We ran HSE06 on HfZrNi₄Si₄ [#65] and found that its calculated band-gap energy is 0.0 eV.
When Mn₂Ni₃Ge [#194] is calculated with HSE06, the calculated band-gap energy is 0.0 eV.
When Pd₁₅AgSn₄ [#123] is calculated with HSE06, the calculated band-gap energy is 0.0 eV.
We ran PBEsol+D3(BJ) on In₃Ga₅Se₅S₃ [#156] (+1.5% biaxial strain parallel to (0001)) and found that its calculated band-gap energy is 0.5 eV.
We ran optB88-vdW on ScPtNiCu [#47] and found that its calculated band-gap energy is 0.0 eV.
When Ir2ZnAl [Fm-3m] is calculated with r2SCAN, the calculated band-gap energy is 0.0 eV.
We ran MS1 on La₂Sn₂Ge [#63] and found that its calculated band-gap energy is 0.0 eV.
We ran GW (G₀W₀@PBE) on La₂ZnPtO₆ [#12] and found that its calculated band-gap energy is 3.1 eV.
When TaTiNbW4Cr [R-3m] (R-3m order with 100% unlike pairs) is calculated with PBEsol, the calculated band-gap energy is 0.0 eV.
We ran HSE06 on LaAu₄Al₃ [#123] and found that its calculated band-gap energy is 0.0 eV.
When Cd2Zr3O8 [C2/m] is calculated with HSE06, the calculated band-gap energy is 4.8 eV.
We ran GW (G₀W₀@r2SCAN) on Na₂CaBr₄ [#139] and found that its calculated band-gap energy is 5.8 eV.
We ran HSE06 on Zr₄SnC₂Sb [#187] and found that its calculated band-gap energy is 0.0 eV.
We ran DD-r2SCANH on calcium fluoride (CaF₂) [#225] and found that its calculated band-gap energy is 12.7 eV. In experiments on it, the band gap is 12.0 eV (298 K).
When Y₂CrTeO₈ [#65] is calculated with HSE06, the calculated band-gap energy is 2.2 eV.
When CdB2Te4 [I422] (on the lattice of PbB2Te4) is calculated with HSE06, the calculated band-gap energy is 0.0 eV.